Calculated properties

* LaNi6Ge4 (P-6m2), As substituting for Ge (9-fold site), 1 in 12: DFT-r2SCAN N(E) within ~0.4 eV of E_F 0.577 states/eV per atom
* AgCuIn2Bi2 (F222, No. 22), (110) surface plane, 4.8 Å thin film: r²SCAN+SOC N(E) within ~0.2 eV of E_F 0.220 states/eV per atom
* Ti2Nb3Ge3 (P6_3/mcm, No. 193): r²SCAN+SOC N(E) within ~0.4 eV of E_F 0.830 states/eV per atom
* Mo2Co2Ni3Si8 (R3m, No. 160), As substituting for Si (As_Si) (site 6 of 8), 1 out of 24: DFT-PBEsol ΔE_sub 0.4 eV